Simulation summary

[r²SCAN+rVV10//rev-vdW-DF2] surface reaction CH3NCH* + O* ⟶ CH3NC* + OH* on the Ru(0001) slab (remark: not checked against measurements): energy change of the surface reaction, each species adsorbed on its own = 0.79 eV
[optB88-vdW//r²SCAN+rVV10] bare Ir(111) surface, reaction MoO2Cl2 → MoO2Cl* + Cl*, 1.02 nm² cell (remark: not checked against measurements): reaction energy from the separated reactants to the adsorbed products = -1.92 eV
[RPBE//rev-vdW-DF2] the reaction WO2Cl2* + B* → WO2Cl* + BCl* on W(110) (remark: this method puts whole depositions too far uphill; a pose with a barely broken bond is lower): energy change of the surface reaction, each species adsorbed on its own = -0.49 eV
[r²SCAN+rVV10] AlN(0001) with a mixed 3:1 NH2:NH3 termination, one group on every top Al atom, reaction N-H* + Ru(chd)(CO)3 → N-Ru(CO)3(chd·H)* (with further changes of bonds; Ru(chd)(CO)3 = tricarbonyl(1,3-cyclohexadiene)ruthenium), 1.00 nm² cell (remark: not checked against measurements; includes a surface proton's move; other bonds change too; the polar slab has an unscreened field): reaction energy from the separated reactants to the adsorbed products = 1.30 eV
[optB88-vdW//rev-vdW-DF2] elementary step MoO2F2* + * → MoOF2* + O* on Mo(321) (remark: this method puts whole depositions too far uphill): energy change of the surface reaction, each species adsorbed on its own = -0.31 eV
[RPBE//rev-vdW-DF2] dissociation of adsorbed CNH into adsorbed CN and H on the Al/Rh-terminated RhAl(110) surface (remark: not checked against measurements): energy change of the surface reaction, each species adsorbed on its own = 0.10 eV
[r²SCAN on r²SCAN+rVV10 geometries] Zn2SiO4 glass, reaction Si-O + HF → Si-F + H-O of one molecule with one Si-O bond, at one 1.64 Å bond picked for a low transition state, with the attacked Si bonded to 4 O, and the leaving O to 1 Si and 2 Zn at angles of 108° and 125° to the bond (remark: the same calculation in r2SCAN+rVV10 missed its lab check on reaction energies; a learned potential made the glass; other bonds change too; the search is unsure in glasses with a metal; includes a lasting rearrangement of the glass): E(product) − E(empty glass) − E(free molecule) = -0.38 eV
[rev-vdW-DF2] reaction Cu(hfac)* + H* → Cu* + Hhfac* on Al-terminated θ-CuAl2(001), Hhfac: hexafluoroacetylacetone (enol), hfac: hexafluoroacetylacetonate (remark: this method puts whole depositions too far uphill; the surface itself rearranges): energy change of the surface reaction, each species adsorbed on its own = 0.34 eV
[r²SCAN+rVV10] bare Cu(111) surface, reaction [C6H5S]* + HfCl4 → Cl* + [C6H5S]HfCl3 at a full inhibitor layer of benzenethiol (bound by PhSH → C6H5S* + ½ H2; 5.4 per nm²), 1.48 nm² cell (remark: not checked against measurements): reaction energy from the separated reactants to the adsorbed products = 0.40 eV, reaction energy from the separated reactants to the separated products = 0.98 eV
[r²SCAN+rVV10] otherwise clean GaAs(001)-c(4×4)α, reaction C2H5* → H* + C2H4(g) (β-hydride elimination; the group's β H atom goes to a surface Ga atom that is two bonds from its site) at the two atoms of one dimer (Ga-C2H5 and bare As), the dimer is the middle one of its block, 1.28 nm² cell (remark: not checked against measurements): E_rxn to fully separated products = 1.84 eV, E_rxn, adsorbed final state, no desorption = 1.21 eV, product desorption energy = 0.63 eV
[optB88-vdW//rev-vdW-DF2] reaction Rh(EtCp)(chd)* + O* → Rh(cyclo[CH2CHCHCHCHCH])(EtCp)* + OH* on Rh(111), chd: 1,3-cyclohexadiene (remark: this method puts whole depositions too far uphill): energy change of the surface reaction, each species adsorbed on its own = -1.85 eV
[ωB97M-V//r²SCAN+rVV10] a-Al2O3 slab with 7.2 surface OH per nm², reaction SiH2Cl2 → SiH2Cl* + Cl*, 1.11 nm² cell (remark: not checked against measurements; a product has no bond to the surface, and might desorb; one patch of a glass that a learned potential made; other bonds change too; the slab has a lower form): reaction energy from the separated reactants to the adsorbed products = -1.04 eV